Calculated properties

the reaction HCOOH* → HCOO* + H* on Ru(10-15) precovered with 1.2 dmpd per nm², 1.69 nm² cell, dmpd: 2,4-dimethylpentadienyl; r²SCAN+rVV10//rev-vdW-DF2 (remark: not checked against measurements); reaction energy with each species adsorbed separately -1.32 eV
monoclinic HfO2 [P21/c, No. 14], La_Hf-C_O associate, charge -1, on the O site with 4 Hf at 2.14 to 2.25 Å, atom: O with 2 Hf at 1.98 to 2.08 Å and 1 La at 2.30 Å, 2.3 Å from the defect; PBEsol ΔSCF on r²SCAN geometries (remark: such values missed their lab check); O 1s core-level shift relative to the same site in the perfect crystal -0.68 eV; O 1s core-level shift with respect to the site-averaged pristine bulk value -0.92 eV
β-Si3N4(0001) with 6.0 NH2/nm² and 6.0 NH/nm², band of the scissor of NH2 bonded to Si (3 modes per cell) at the reacting site before the step N-H* + Ru(EtCp)(dmpd) → N-Ru(EtCp)* + Hdmpd (dmpd = 2,4-dimethylpentadienyl), supercell cross-section 1.5 nm²; PBEsol (remark: such values missed their lab check in r2SCAN+rVV10); harmonic freq. (intensity-weighted avg.) 1443 cm-1
4H-SiC [P63mc, No. 186], substitutional vanadium impurity at the Si site neighboring a substitutional Cl impurity at the C site, 4H polytype, charge 0, spin 1, on the quasi-cubic site of C and the quasi-cubic site of Si, about Cs symmetry, nucleus: Si with 4 C at 1.85 to 1.93 Å, 2.7 Å from the atom with the most spin; PBEsol on HSE06 geometries (remark: the isotropic part lacks core polarization); ²⁹Si isotropic hyperfine coupling constant -20.2 MHz; ²⁹Si anisotropic hyperfine parameter b (with A∥ = a + 2b) -0.68 MHz
wurtzite GaN, Mn_Ga-Li_Ga associate, charge -2, spin 2, about Cs symmetry, nucleus: N with 1 Mn at 1.85 Å, 2 Ga at 1.89 Å and 1 Li at 2.16 Å, 1.85 Å from the atom with the most spin; r²SCAN on HSE06 geometries; ¹⁴N nuclear quadrupole coupling constant -1.41 MHz; Voronoi spin population of the atom -0.069 electrons
adsorbed hydrogen atom on a molybdenum (321) surface already bearing 1.8 acetylacetonate groups per square nanometer, 1.67 nm² cell, acac: acetylacetonate; RPBE//rev-vdW-DF2 (remark: the same calculation in rev-vdW-DF2 missed its lab check on clean surfaces; the layer has a lower arrangement that the search missed; the clean surface's cell may differ in width); adsorption energy relative to that on the clean surface (positive = destabilized) 0.34 eV
Si [Fd-3m, No. 227], Ru on Si's site at the perfect screw dislocation, Burgers vector 1/2⟨110⟩, line along ⟨110⟩, core structure: glide set, reconstructed with a double period, one defect per 15.4 Å of line; r2SCAN (remark: not checked against measurements); ε(0/-1) − E_VBM,bulk at the core 0.39 eV; ε(-1/-2) − E_VBM,bulk at the core 0.50 eV
Sb2Te3, recoiling Te atom, tetradymite structure, PKA bonded to 3 Sb, 140-atom supercell at 0 K, r2SCAN+rVV10 lattice constants, recoil direction [-1 0.34 0.66 -0.45], 100° off the nearest bond direction, impact parameter 1.7 Å to the Te atom 3.5 Å ahead; r²SCAN molecular dynamics (remark: not checked against measurements; the damage lies in a narrow window, as a stronger kick left none); threshold displacement energy for any permanent damage 16.4 eV
amorphous Ga-Zn oxide (Ga:Zn = 1:1), H atom (of a hydroxyl; nearest O at 0.967 and 2.62 Å; its O has Ga at 2.05 Å (which has 3 O), Zn at 2.08 Å (4 O), Ga at 2.15 Å (5 O)) at interstitial H (charge -1; as a hydroxyl; nearest metals Ga at 2.5 Å, Ga at 2.6 Å, Zn at 2.6 Å, Zn at 2.9 Å and Zn at 3.4 Å); r2SCAN (remark: such values missed their lab check, which had only other elements; a learned potential made the glass; metals trap two of the electrons; includes a lasting rearrangement of the glass); ²H quadrupolar coupling constant (C_Q) 0.297 MHz; asymmetry parameter of the nuclear quadrupole interaction 0.03
bare C54-TiSi2(001), In atom (bonded to Si of the surface) of reacted InCl3 (split into In (on Si) and 3 × Cl (on Ti)), coverage 0.64 per nm²; PBEsol ΔSCF on r²SCAN+rVV10 geometries (remark: not checked against measurements; the thin slab distorts; the surface is metastable, as it has a lower form; other products may be lower); XPS chemical shift of In 3d5/2 vs. In bonded to 3 Cl in InCl3(g) (adsorbate-free surface work function added) -4.78 eV
a-SiO2 with 4.1 surface OH sites per nm², band of the bend of OH bonded to Si (the highest in wavenumber of 3 such; one mode per cell) at the reacting site before the step O-H* + SiMe3(OEt) → O-SiMe2(OEt)* + CH4, supercell cross-section 1.5 nm²; rev-vdW-DF2 (remark: such values missed their lab check in r2SCAN+rVV10; one small patch, and a learned potential made the glass); harmonic frequency ω 1143 cm-1
gaseous SbH2(NHtBu), name: (tert-butylamido)dihydridoantimony; binary-encounter-Bethe (BEB) theory on G0W0 levels//ωB97X-D3(BJ) (remark: not checked against measurements); electron ionization (EI) cross-section peak energy 68 eV
Ga DB backed by three N atoms near the interface of SiO2 with the polar faces of Al0.25Ga0.75N, 0.6 Å into the Al0.25Ga0.75N from interface 1, the metal face, (0001), of Al0.25Ga0.75N against SiO2, total charge 0, reaction: among the atoms of Ga-H + NH3, a step that breaks Ga-H, Ga-O and N-H and forms Al-N, Al-H, Ga-O and H-H; RPBE (remark: one path at one site in one model; a more direct path may be much lower; the H2 is bound to the site; not checked against measurements); energy of the transition state with respect to a lone neutral passivated site and a free NH3 molecule 1.19 eV
the reaction Al(C2H5)3* + CuCl* → Al(C2H5)3Cl* + Cu* on Al/Cu-terminated θ-CuAl2(101); optB88-vdW//rev-vdW-DF2 (remark: the same calculation in rev-vdW-DF2 missed its lab check; the path's real top is probably higher; only an estimate, as no saddle converged); ΔE‡ from the separately adsorbed reactants 0.95 eV
sapphire (Al2O3), Pt_Al center, charge +2, spin 1/2, about C1 symmetry, nucleus: O with 4 Al at 1.85 to 2.00 Å, 3.49 Å from the atom with the most spin; DD-PBE0 on HSE06 geometries; a_iso(¹⁷O) -3.48 MHz; uniaxial hyperfine constant b of the oxygen-17 nucleus (A∥ = a + 2b) -4.89 MHz; ¹⁷O CQ 1.98 MHz; Voronoi spin population of the atom 0.025 electrons
Si2N2O [Cmc21], P on Si's site next to P on Si's site, charge -2, C1 symmetry, local vibrational mode: the 2nd highest of 2, mostly of atoms other than the defect's P, in a phonon gap; HSE06 at r²SCAN's lattice (remark: its lab check passed, but had no case like this); harmonic frequency ω 830 cm-1
bilayer of SnSSe (S-Sn-Se from the bottom) on SnSSe (Se-Sn-S from the bottom) sliding from AcB CaB to AcB AbC stacking, stacking written from the bottom layer up, anion sites capitalized; HSE06-D3(BJ) on r²SCAN+rVV10 geometries (remark: not checked against measurements); change in the electrostatic potential rise from the vacuum below to the vacuum above 26.4 mV; magnitude of ΔP_2D/2 on switching (out-of-plane dipole per unit area) 0.117 pC/m
cubic SrTiO3 (Pm-3m) containing 1.0×10²¹ cm⁻³ substitutional Ce on Sr sites (6.25% site fraction), neutral dopants arranged periodically, cell fixed to the undoped r2SCAN cell; r2SCAN (remark: not checked against measurements; forms that distort the whole host were lower); SOC-induced change in EF − E_CBM (undoped host, rigid-band approximation, same electron concentration) 0.010 eV
interstitial H near the HfO2/GaAs(110) interface, 0.0 Å into the GaAs from interface 2, the lower (110) face of GaAs against HfO2, bonded to 1 H at charge +1, bonded to 1 Hf at charge -1; TASK (remark: one site in one model; shallow levels aren't counted; the defect moves or rebonds away from this site); equilibrium trap charge state with the Fermi level at Ev of GaAs 1 e; stable defect charge state at EF = EC of GaAs -1 e
the reaction Co(Me-amd)2(g) + Si2H6(g) → CoSi2(s) + 2 CH3CHNCH3(g) + 2 HCN(g) + 4 H2(g), Me-amd: N,N'-dimethylacetamidinate; optB88-vdW//rev-vdW-DF2 (remark: this method missed its lab check, putting depositions too far uphill); ΔEel for the reaction 1.05 eV; free energy of reaction, ΔGr, at 200 °C and a partial pressure of 1 bar for each gas -3.12 eV; free energy of reaction, ΔGr, at 300 °C and a partial pressure of 1 bar for each gas -3.87 eV; free energy of reaction, ΔGr, at 400 °C and a partial pressure of 1 bar for each gas -4.61 eV
hydrolytic cleavage of Si-O in Si(OH)3-OH facilitated by NH3, in water, 3 added explicit waters, c(etchant) = 1 mol/L, along the associative path; r²SCAN-D4/SMD//B3LYP-D4 (remark: this method missed its lab check; the change with temperature is unreliable); base-10 logarithm of the per-bond Eyring rate in s⁻¹ at 80 °C and an etchant concentration of 1 mol L⁻¹ 2.8
gas-phase reaction Y(SiH3)3 → Y(SiH3)2 + SiH3; a collision-limit estimate on PBE0-D3(BJ) (remark: not checked against measurements); log10 k∞ (s⁻¹), upper bound, 200 °C -7.9; log10 k∞ (s⁻¹), upper bound, 300 °C -3.5; log10 k∞ (s⁻¹), upper bound, 400 °C -0.4
adsorbate-free Al(111), Si atom (bonded to 4 O) of intact adsorbed Si(OEt)4, 0.91 nm⁻² coverage; PBEsol ΔSCF on r²SCAN+rVV10 geometries (remark: its lab check passed, but had no case like this; the hole is probably overscreened in this small cell); Si 2p3/2 binding energy (referenced to the Fermi level, calibrated to one measured line) 103.50 eV
Ru substituting for Al at the Σ5 (210)[001] symmetric tilt grain boundary in NiAl with the CsCl structure, solute swapped for an Al atom 3.5 Å from the plane of the boundary, one per 0.73 nm² of boundary area; r2SCAN (remark: not checked against measurements); energy of the segregated solute minus that of the solute on a substitutional site in bulk NiAl 0.12 eV